Simulation summary

| formula | symmetry | case | theory | remark | E_vac − E_CBM [eV] | measured |
|---|---|---|---|---|---|---|
| ordered Ga0.5Al0.5N | P3m1 | (11-20) surface, 6.3 Å film | r2SCAN+D3(BJ) | - | 3.44 | - |
| CuPt-ordered InAs0.5Sb0.5 | R3m | (11-20) surface, 8.9 Å film | RPBE | - | 3.84 | - |
| baddeleyite (zirconia) | - | (001) surface, 10.4 Å film | LDA | - | 4.01 | ZrO2 (phase not stated): electron affinity = 2.5 eV |
| Al2GaInN4 | P3m1 | (11-20) surface, 4.9 Å film | PBE | - | 4.30 | - |
| InGaO3 | R-3 | (0001) surface, 9.3 Å film | LDA | - | 4.66 | - |
| lithium zinc antimonide | P63mc | (11-20) surface, 6.5 Å film | LDA | - | 4.35 | - |
| O7Sc2SiTi | Cm | (010) surface, 8.7 Å film | HSE06 | - | 1.82 | - |
| Cd2ClP | R3m | (11-20) surface, 8.6 Å film | PBEsol | - | 4.38 | - |
| ordered Cd0.5Zn0.5Te | P3m1 | (11-20) surface, 9.0 Å film | PW91 | - | 3.76 | - |
| GeSi3Sn2 | P3m1 | (11-20) surface, 6.1 Å film, hydrogen-capped | PBEsol | - | 3.45 | - |
| S4Se2Sn3 | - | substitutional zirconium impurity at the tin site (site 1 of 2) in a sheet, 1 in 12 | LDA | - | 5.83 | - |
| brookite titanium dioxide | - | (010) surface, 9.2 Å film | PBEsol | - | 5.31 | TiO2 (phase not stated): electron affinity = 4.1 eV (from conduction band minimum versus vacuum) |
| PbFCl-type calcium hydride bromide | - | isolated sheet, 3 layers | r2SCAN+D3(BJ) | - | 2.52 | - |
| ordered Sc0.5Al0.5N | P3m1 | (11-20) surface, 5.0 Å film | PBEsol | - | 2.59 | - |
| Ge5Si | Imm2 | (010) surface, 12.0 Å film, hydrogen-capped | PBEsol | - | 3.64 | - |
| ordered In0.5Ga0.5S | R3m | isolated sheet, 1 layer | LDA | doubtful | 4.69 | - |
| cuprous oxide | Pn-3m | (111) surface, 5.0 Å film | HSE06 | - | 4.10 | Cu2O (Pn-3m): electron affinity = 3.1 eV (approximate value) |
| Mg2O4SnZn | I4mm | (110) surface, 8.7 Å film | PBE | - | 2.67 | - |
| GaAlNP | R3m | (11-20) surface, 7.1 Å film | PBE+D3(BJ) | - | 4.30 | - |
| Bi2Sb2Se5Te | - | isolated sheet | HSE06 | - | 4.90 | - |
| h-magnesium oxide | - | (10-10) surface, 12.1 Å film | LDA | - | 2.50 | MgO (Fm-3m): electron affinity = 1 eV |
| arsenic telluride | C2/m | isolated sheet, 1 layer | PBE+D3(BJ) | - | 4.06 | - |
| NaLiAsPN4 | I-4 | (100) surface, 12.4 Å film | revPBE | - | 3.01 | - |
| GeN4Si2 | P21/m | (010) surface, 7.5 Å film | PBE | - | 4.87 | - |